According to r2SCAN, BaGa12O19 (space group P63mc) has a √⟨u²⟩ per Cartesian component for Ba at 0 K of 0.034 angstrom, a √⟨u²⟩ per Cartesian component for Ga at 0 K of 0.036 angstrom and a √⟨u²⟩ per Cartesian component for O at 0 K of 0.051 angstrom. According to r2SCAN, sederholmite (NiSe) has a √⟨u²⟩ per Cartesian component for Ni at 298 K of 0.089 angstrom and a √⟨u²⟩ per Cartesian component for Se at 298 K of 0.082 angstrom.